Simulation summary

1. amorphous phase of In-Ga-Zn-O with 1:1:2 cation stoichiometry, O atom (neighbours Zn at 1.97 Å (which has 4 O), Zn at 1.97 Å (4 O), Ga at 2.00 Å (5 O), Zn at 2.08 Å (4 O); 2.56 Å from the defect) at an O vacancy (charge +2; the missing O was bonded to 4 Zn; nearest metals Zn at 1.9 Å, Zn at 2.2 Å, Zn at 2.4 Å, Zn at 2.7 Å and Zn at 2.9 Å), 1 eV smearing, energy calibration from the experimental ZnO peak position: r2SCAN with a full core hole (remark: such values missed their lab check; a learned potential made the glass) X-ray absorption onset E_onset at the O K edge (0.25 Mb criterion) 531.95 eV, center of gravity of the O K-edge absorption from 528 to 548 eV 538.53 eV, oxygen K-edge absorption peak energy (1st of 2 peaks) 534.8 eV, O K-edge absorption peak energy (2nd of 2 peaks) 538.3 eV
2. alpha-alumina (R-3c, No. 167), C–La defect pair (C(Al)–La(Al)), C1-symmetric defect with net charge -1: r2SCAN ⟨d(C–O)⟩ over 2 O neighbors of the defect C 1.355 Å, net integrated spin magnetization 0 μ_B
3. cubic yttrium oxide (Ia-3, No. 206), Ca–F defect pair (Ca(Y)–F(O)), lowest-energy configuration for each charge state: HSE06 (remark: the supercell may bias an open shell's anisotropy; not checked against measurements) change in charged-state formation energy at E_F = VBM, q = -1, hydrostatic ΔV/V = -1.5% 74 meV, change in charged-state formation energy at E_F = VBM, q = -1, hydrostatic ΔV/V = +1.5% -77 meV, change in defect formation energy at -2% biaxial strain in the (001) plane, most favorable orientation, charge state -1, Fermi level at the VBM 44 meV, change in defect formation energy at +2% biaxial strain in the (001) plane, most favorable orientation, charge state -1, Fermi level at the VBM -178 meV, change in defect formation energy at -1% strain under uniaxial stress along [110] for charge state -1, most favorable orientation, Fermi level at the VBM 2 meV, change in defect formation energy at +1% strain under uniaxial stress along [110] for charge state -1, most favorable orientation, Fermi level at the VBM -41 meV
4. aminated m-HfO2(001) with 3.8 bridging NH2/nm² and 3.8 bridging OH/nm², O atom (bonded to C) of intact adsorbed CO2, coverage 0.95 × 10¹⁴ cm⁻²: r2SCAN+rVV10 (remark: the surface is metastable, as it has a lower form; at best metastable, as a reacted form is lower) r(O-C) 1.20 Å, height above the topmost non-hydrogen atom of the adsorbate-free surface 2.0 Å
5. adsorbed atomic Cl on Al-terminated Al3Ti(110) precovered with Al(CH3) at 5.7 × 10¹⁴ cm⁻², cell cross-section 1.4 nm^2: optB88-vdW//rev-vdW-DF2 (remark: the same calculation in rev-vdW-DF2 missed its lab check on clean surfaces; an adsorbed state may be short-lived; the layer has a lower arrangement that the search missed; the search may have missed a lower arrangement of the layer) adsorption energy (negative values indicate binding) -3.82 eV, change in E_ads with respect to the pristine surface (positive = less strongly bound) -0.12 eV
6. amorphous phase of In-Ga-Zn-O with 3:1:2 cation stoichiometry, O atom (neighbours In at 2.09 Å (which has 5 O), In at 2.10 Å (5 O), In at 2.15 Å (5 O)), defect-free, melt-quenched sample 6, broadened by 1 eV, energy scale aligned to the experimental peak of ZnO: LAK with a full core hole on r2SCAN geometries (remark: not checked against measurements; a learned potential made the glass) O K-edge XAS peak cross-section (1st of 5 peaks) 1.18 Mb, O K-edge XAS intensity at the top of peak 2 of 5 (as a cross section) 0.66 Mb, O K-edge XANES peak cross-section (peak 3 of 5) 0.68 Mb, O K-edge XAS intensity at the top of peak 4 of 5 (as a cross section) 0.33 Mb, O K-edge XAS intensity at the top of peak 5 of 5 (as a cross section) 0.43 Mb
7. α-cristobalite SiO2 (101) slab, NH2 coverage 4.9 nm⁻², etch step (*O)SiF3 + HF(g) → *OH + SiF4(g) (HF breaking the last Si-O back bond; once the site has reacted with 2 HF), supercell cross-section 1.63 nm²: HSE06-D3(BJ)//r2SCAN+rVV10 with a ωB97M-V cluster correction (remark: not checked against measurements; the surface is metastable, as it has a lower form) ΔE_ads prior to reaction (< 0 when bound) -0.75 eV, relative energy of the separated products (separated reactants = 0) 0.22 eV, energy of the adsorbed products relative to the separated reactants -0.26 eV
8. homogeneous gas-phase protolytic reaction between GeCl2I2 and HI producing GeClI3 and HCl: transition-state theory with Eckart tunneling on r2SCAN-D4//ωB97X-D3(BJ) (remark: the same calculation in ωB97M-V missed its lab check on rates) log₁₀ of the second-order rate constant (cm³ molecule⁻¹ s⁻¹) in the infinite-pressure limit at 100 °C -30.1, log₁₀ of the second-order rate constant (cm³ molecule⁻¹ s⁻¹) in the infinite-pressure limit at 200 °C -26.7, log₁₀ of the second-order rate constant (cm³ molecule⁻¹ s⁻¹) in the infinite-pressure limit at 300 °C -24.4, log₁₀ of the second-order rate constant (cm³ molecule⁻¹ s⁻¹) in the infinite-pressure limit at 400 °C -22.8
9. ruthenium monosilicide (RuSi) (Pm-3m, No. 221), Ge substitutional on Ru (Ge(Ru)), chemical potentials bounded by the elemental phases or spontaneous vacancy formation, competing compounds not considered: PBEsol on r2SCAN geometries (remark: not checked against measurements; may not be converged with the cell's size) heat of solution of bulk germanium at the Ru-rich limit 4.15 eV, heat of solution of bulk germanium at the Si-rich limit 3.23 eV
10. clean W(110), C atom (in CO; bonded to O, and to 2 W of the surface) of the adsorbed product of the step Co(C5H5)(CO)* → Co(C5H5)* + CO* (earlier: CoCp(CO)2 dissociates at its bond to CO), coverage 0.88 × 10¹⁴ cm⁻²: PBEsol ΔSCF on r2SCAN+rVV10 geometries (remark: not checked against measurements; the product may have lower forms) C 1s CLS (ref. C bonded to O and Co in gaseous Co(C5H5)(CO)2, work function of the adsorbate-free surface added) -2.81 eV
11. diamond (carbon), Cl on a lattice site (Cl(C)), q = +2, spin S = 1/2: PBEsol (partly with r2SCAN force constants) + T-matrix (remark: not checked against measurements; leaves out scattering by the defect's spin or reorientation; from a small supercell, whose images affect the defect strongly; the force constants are rough) lowest resonant phonon-scattering frequency, sharp or broad, from the scattering phase shifts 5.0 THz
12. a Ga dangling bond (backed by three N) near the interface of SiO2 on the polar faces of Al0.25Ga0.75N, 0.6 Å into the Al0.25Ga0.75N from interface 1, the metal face, (0001), of Al0.25Ga0.75N against SiO2, total charge 0, reaction: among the atoms of Ga-H + HF, a step that breaks Ga-H and O-H and forms Al-F, Ga-O, Ga-O and H-H: HISS (remark: one path at one site in one model; a more direct path may be much lower; may include a change elsewhere in the stack; more than one step, with one saddle converged; not checked against measurements) energy at the top of the reaction barrier, taking the isolated uncharged passivated site plus HF in vacuum as zero -0.34 eV